crystal, system, method, remark, result
dimerized Si(100)-(2×1) with one terminal Si-F bond per dimer atom, "etch step (*Si)2(*SiF)SiF + F2(g) → (*Si)2SiF2 + *SiF2 (F2 breaking the Si-Si dimer bond; biaxially strained by +2%), 1.23 nm² slab model", r2SCAN+rVV10, -, "Δμ⊥ per cell (outward positive, post-step minus pre-step surface, any gas product gone) -0.01 e Å"
amorphous SiO2 functionalized with Si-CH3 at 4.1 groups per nm², "etch step (*O)3Si(CH3) + HF(g) + NH3(g) → (*O)3SiF + CH4(g) + NH3(g) (HF replacing CH3, with NH3 as the proton's relay), surface Si with pre-reaction bonds to O of 1.61, 1.64 and 1.66 Å and to C of 1.84 Å, of which the 1.84 Å one breaks, lateral cell area 1.45 nm²", r2SCAN+rVV10, one patch of a glass that a learned potential made; one site of one small amorphous model; the saddle covers only a later part of the step, change in outward dipole moment per cell from the initial surface to the transition state 0.68 e Å